Ge at the Zn position (GeZn) in ZnSe (total magnetic moment 1 μB for q = +1 and 0 μB for q = 0) was studied in DD-r²SCAN (remark: such barriers missed their lab check, and real ones can be far lower), where its Marcus capture barrier (electron capture at charge +1) equals 0.45 eV, its classical capture barrier from the configuration-coordinate curves (hole capture at charge 0) equals 0.93 eV and its Marcus capture barrier (hole capture at charge 0) equals 0.57 eV. Within PBEsol on HSE06 geometries, the Sn-Lu pair (SnHf–LuHf) in baddeleyite-type HfO2 (charge 0, spin 1/2, about C1 symmetry, nucleus: Hf with 7 O at 2.00 to 2.32 Å, 2.15 Å from the atom with the most spin) (remark: the isotropic part lacks core polarization) is found to have an isotropic ¹⁷⁷Hf hyperfine coupling a of -14.5 MHz and an axial ¹⁷⁷Hf hyperfine coupling b (A∥ = a + 2b) of 1.53 MHz. Within RPBE//rev-vdW-DF2, SiHSiH(a) → 2 SiH(a) over Rh(100) (remark: not checked against measurements; an adsorbate has partly split) is found to have a reaction energy (each species adsorbed separately) of -0.03 eV. Ga at the [1-210](10-12) STGB in hcp Ru (tilt axis [1-210], boundary plane (10-12)) (solute swapped for a Ru atom 1.9 Å from the plane of the boundary, one per 0.69 nm² of boundary area) was studied in DFT (r2SCAN) (remark: this method missed its lab check), where its segregation energy from a substitutional site in bulk Ru (negative if bound) equals -0.26 eV. Within optB88-vdW on rev-vdW-DF2 geometries, an ordered monolayer of the phosphonic acid C4H11O3P (R-PO(OH)2 → RPO3* + H2, R = butyl) on uncoated NiAl(110) substrate (4.33 molecules/nm², 1 per cell) (remark: not checked against measurements; noisy by about 0.05 eV) is found to have a work function of the uncoated surface of 4.91 eV. Within r²SCAN+rVV10, a single Au adatom at an A step (with a square microfacet) of Os(0001) (remark: this method missed its lab check on barriers) is found to have a hopping barrier on the upper terrace of 0.146 eV, a hopping barrier along the step's foot of 0.517 eV, a barrier for descending the step by a hop, from its upper edge of 0.121 eV and a Ehrlich-Schwoebel barrier by a hop (descent saddle less terrace saddle) of -0.213 eV. Within HSE06 ΔSCF on r²SCAN geometries, Be on Al's site next to Y on Al's site in wurtzite AlN (P63mc) (charge -1, atom: Be with 4 N at 1.74 to 2.03 Å, part of the defect) (remark: such values missed their lab check, which had only other elements) is found to have a core-level Be 1s binding-energy shift (relative to Be on Al's site at charge -1) of -0.03 eV. Within DFT (r2SCAN), an In atom (bonded to 6 O; 3.41 Å from the defect) at an O vacancy holding one H (charge +1; as H on metal; the missing O was bonded to 1 In and 2 Ga; nearest metals Ga at 2.0 Å, In at 2.1 Å, Ga at 2.2 Å, Ga at 3.1 Å and In at 3.6 Å) in a-In–Ga–Zn–O with cation ratio In:Ga:Zn = 1:4:1 (remark: not checked against measurements; a learned potential made the glass; without the cell's charged background, about 0.2 eV higher per unit of positive charge; with the core hole its sign may differ) is found to have an initial-state In 1s binding-energy shift (relative to its element's mean in the defect-free film) of -0.27 eV and an initial-state In 1s binding-energy shift (relative to the same atom without the defect) of -0.16 eV. Within rev-vdW-DF2, the band of the wag of NH2 bonded to Si (the lower in wavenumber of 2 such; one mode per cell) at the reacting site after the step N-H* + MoO2Cl2 → N-MoO2Cl* + HCl on silicon (100)-(2×1) surface with one NH2 group and one hydrogen atom per dimer and the groups lined up on one side of the row (lateral cell size 1.2 nm²) (remark: not checked against measurements; the product may have lower forms) is found to have an infrared intensity (per cell, field normal to the surface) of 41 km/mol. Within DFT (r2SCAN), an O atom (bonded to 3 In; 2.70 Å from the defect) at interstitial H (charge -1; as a hydroxyl; nearest metals In at 2.6 Å, In at 2.8 Å, In at 2.8 Å, In at 2.8 Å and Ga at 2.8 Å) in a-InGaO (In:Ga = 2:1) (remark: such values missed their lab check; a learned potential made the glass; metals trap two of the electrons, and in HSE06 such forms are almost never as stable as charge +1; includes a lasting rearrangement of the glass) is found to have a quadrupole coupling C_Q of ¹⁷O of 5.52 MHz and a field-gradient asymmetry η of 0.55. Within DFT (r2SCAN), Nb on Si's site at the C core of the Frank partial of vacancy type in SiC (P63mc) (4H polytype, Burgers vector 1/4[0001], line along ⟨11-20⟩, fault plane (0001), lowest core structure found, one defect per 12.3 Å of line) (remark: this method missed its lab check in Si) is found to have a binding energy to the dislocation (positive if they attract, Fermi level at mid-gap, charge 0 at the core and +1 in the bulk) of 2.19 eV, a binding energy to the dislocation (positive if they attract, charge +1) of 2.15 eV and a binding energy to the dislocation (positive if they attract, charge 0) of 2.67 eV. Within r²SCAN with half a core hole, an O atom (neighbours Ga at 1.91 Å (which has 4 O), In at 2.16 Å (6 O), In at 2.19 Å (6 O), In at 2.30 Å (6 O)) in a-In–Ga–Zn–O with cation ratio In:Ga:Zn = 2:1:3 (non-defective cell, melt-quench realization 6, spectrum broadened by 1 eV, photon energies calibrated using the experimental ZnO peak) (remark: not checked against measurements; a learned potential made the glass) is found to have a peak cross-section of the O K-edge absorption (1st of 2 peaks) of 0.81 Mb and a peak cross-section of the O K-edge absorption (2nd of 2 peaks) of 1.13 Mb.